DFT results

Sb3AsTe3 [Pm] by r2SCAN+D3(BJ) (remark: doubtful: it includes the strain energy of another functional's geometry) -> E$_{mix}$ (ref. Sb$_4$Te$_3$ and As$_4$Te$_3$, both R-3m) 3.366 meV/atom
Pb$_5$Se$_2$Te$_3$ [I4/mmm] by PBEsol -> V/N 31.5 Å³/atom
Ir3Co [I4/mmm], (100) surface, 5.6 Å film by PBEsol (remark: doubtful) -> magnetic moment 0.09 μB per atom
Ti$_6$FeIn$_2$ [P-62m], W-for-Ti substitution (W$_\text{Ti}$) (13-fold site), 1/18 substitution by HSE06 -> DOS near E$_F$ (about ±0.4 eV) 0.632 states/eV per atom
AgBiW$_2$O$_8$ [C2/m], neutral W self-interstitial (W$_\text{i}$), supercell size: 24 atoms by r2SCAN -> largest atomic shift in the host crystal 0.621 Å
NbVMoAl [Ama2] by PET-OMAD-S (machine-learned potential) -> Voigt–Reuss–Hill shear modulus 72.39 GPa, VRH-averaged elastic modulus E 190.2 GPa, Γ-point frequency of the computational cell's topmost phonon branch 346.4 1/cm, E$_{mix}$ (ref. V$_2$MoAl and Nb$_2$MoAl, both Ama2) 36.23 meV/atom, ν (Hill average) 0.314, polycrystalline P-wave velocity 6.040 km s⁻¹
ZrTi3Co4Ge4 [Cm] by r2SCAN -> DOS near E$_F$ (about ±0.4 eV) 0.776 states/eV per atom, E$_{mix}$ (ref. TiCoGe and ZrCoGe, both P63mc) 9.703 meV/atom
MgLa2GeO6 [R-3], Cd substituting for La, 1 in 6 by r2SCAN -> cell length a 5.501 Å, lattice parameter c 13.33 Å, average distance from the dopant site to its 3 nearest neighbors 2.263 Å, relative variation of the volume per atom -0.750 %
Mg$_2$Cd$_6$S$_3$Se$_5$ [Cm], Au-for-Mg substitution (Au$_\text{Mg}$) (site 1 of 2), 1/4 substitution by MS-B86bl (remark: doubtful: the moment doesn't fit the electron count, so bands are partly filled on this k-mesh) -> net magnetic moment of the simulation cell (spin only) 0.797 Bohr magnetons, max. atomic spin moment m$_s$ 0.200 Bohr magnetons
BaMg$_2$Au$_2$ [I4/mmm] by HSE12 -> DOS near E$_F$ (about ±0.4 eV) 0.410 states/eV per atom
Y$_3$IrNi$_2$Al$_3$ (10-10) surface [P-62m], 18.1 Å thick by LDA -> DOS near E$_F$ (about ±0.2 eV) 0.856 states/eV per atom
LaNiSb (11-20) surface [P6$_3$/mmc], 4.4 Å thick by HSE06 -> calculated E$_g$ 0.71 eV
LaRu$_2$Sb$_2$ [P4/nmm], neutral missing La atom (V$_\text{La}$), supercell size: 30 atoms by r2SCAN+SOC -> DOS near E$_F$ (about ±0.4 eV) 0.612 states/eV per atom
La3AgSnS7 [No. 173] by HSE06 -> calculated largest energy gap near the Fermi level 2.967 eV, calculated E$_{gap}$ (HOMO-LUMO) 2.967 eV
TiRu$_5$Si$_4$ (110) surface [P4/mmm], 6.2 Å thick by PBEsol -> work function Φ 4.87 eV
Sc$_3$RhCo$_2$ [P4/mmm] by N12 -> magnetic moment 0.00 μB per atom
Hf$_2$RuRh (110) surface [P4/mmm], 6.8 Å thick by LDA -> work function Φ 4.54 eV
K$_5$HBr$_4$ [I4/mmm] by BEEF-vdW -> calculated E$_g$ (direct) 3.851 eV
CuAlSe$_2$ [P4$_2$/m], neutral missing Al atom (V$_\text{Al}$), 32-atom cell, μ$_i$ = μ$_i$(pure element) by r2SCAN (remark: doubtful: the cell, or its vacuum, may be too small for this result) -> E$_f$ 3.34 eV
Ni$_9$AgAu$_2$C$_3$ [P-3m1] by r2SCAN (remark: doubtful) -> V/N 11.1 Å³/atom
Hf4C3 [R-3m], (10-11) surface, 11.3 Å film by PBEsol -> DOS near E$_F$ (about ±0.2 eV) 0.686 states/eV per atom
Zr$_3$Ta$_4$C$_7$ [P1], neutral missing Ta atom (V$_\text{Ta}$) (site 3 of 4), supercell size: 42 atoms by r2SCAN+SOC -> DOS near E$_F$ (about ±0.4 eV) 0.237 states/eV per atom
LaZrN$_2$ [R-3m], C-for-N substitution (C$_\text{N}$), 1/14 substitution by HSE06 -> energy of substitution 2.46 eV
Mg$_2$Pb$_2$SnS$_5$ (11-20) surface [R3m], 7.9 Å thick by HISS (remark: doubtful: the cells may differ in a second way, such as a distortion that only some of them made, so their differences needn't come from the stated change) -> calculated E$_g$ 2.69 eV